ZnWO2Cl4 in I-4m2, tetragonal by r2SCAN+D4 → volumetric mass density 3.97 g/cm3, ΔE vs. competing phases 15 meV per atom
Li4Cu2NiO5 in C2/m, monoclinic by r²SCAN → volumetric mass density 4.61 g/cm3, ΔE vs. competing phases 82 meV per atom, cohesive energy 4.14 eV atom⁻¹
thallium(I) sulfide (Tl2S) in P63/mmc, hexagonal by r2SCAN+rVV10 → volumetric mass density 8.01 g/cm3, ΔE vs. competing phases 25 meV per atom, cohesive energy 2.99 eV atom⁻¹, total DOS at the Fermi energy 0.02 per eV per atom; vs expt.: Tl2S (R-3): density = 8460 kg/m³ (298 K), cohesive energy = 2.52 eV per atom (heats of formation)
RbTiF5 in P4/m by r²SCAN → volumetric mass density 3.08 g/cm3, ΔE vs. competing phases 29 meV per atom, cohesive energy 4.97 eV atom⁻¹
BaRu2H7 in Cmmm, orthorhombic by r²SCAN → volumetric mass density 6.13 g/cm3, ΔE vs. competing phases 151 meV per atom, cohesive energy 3.27 eV atom⁻¹, total DOS at the Fermi energy 0.37 per eV per atom
NaAgCo2O4 in P-6m2 by r2SCAN+U → volumetric mass density 6.41 g/cm3, ΔE vs. competing phases 6 meV per atom
CaPdN in P4/mmm, tetragonal by r2SCAN+rVV10 → volumetric mass density 5.16 g/cm3, ΔE vs. competing phases 349 meV per atom, cohesive energy 4.18 eV atom⁻¹, total DOS at the Fermi energy 0.55 per eV per atom
LiRhAlSi in F-43m, cubic by r²SCAN → volumetric mass density 5.38 g/cm3, cohesive energy 4.46 eV atom⁻¹, total DOS at the Fermi energy 0.236 per eV per atom
rubidium triiodide (RbI3) in Pnma, orthorhombic by r2SCAN+rVV10 → volumetric mass density 4.52 g/cm3, ΔE vs. competing phases -19 meV per atom, cohesive energy 2.20 eV atom⁻¹
PbSn(BO3)2 in R-3, rhombohedral by r²SCAN → volumetric mass density 6.08 g/cm3, ΔE vs. competing phases -2 meV per atom, cohesive energy 5.70 eV atom⁻¹
ScNb4C5 in I4/m, tetragonal by r²SCAN → volumetric mass density 6.96 g/cm3, ΔE vs. competing phases 1 meV per atom, cohesive energy 7.50 eV atom⁻¹, total DOS at the Fermi energy 0.27 per eV per atom
LiTlO2 in R-3m, rhombohedral by r²SCAN → volumetric mass density 8.49 g/cm3, ΔE vs. competing phases 38 meV per atom, cohesive energy 3.57 eV atom⁻¹
Th3B2C3 in P2/m by r2SCAN+rVV10 → volumetric mass density 9.76 g/cm3, ΔE vs. competing phases 2 meV per atom, cohesive energy 7.40 eV atom⁻¹, total DOS at the Fermi energy 0.29 per eV per atom; vs expt.: density = 9.94 g/cm³ (from unit cell)
Rb2SnBi2 in Ibam by r2SCAN+rVV10 → volumetric mass density 5.25 g/cm3, ΔE vs. competing phases 24 meV per atom, cohesive energy 2.42 eV atom⁻¹
LiBa2CuAs2 in P-6m2, hexagonal by PBE → volumetric mass density 5.21 g/cm3, ΔE vs. competing phases 22 meV per atom, cohesive energy 3.34 eV atom⁻¹
ScCuSiH in P-6m2, hexagonal by PBEsol → volumetric mass density 4.76 g/cm3, total DOS at the Fermi energy 0.29 per eV per atom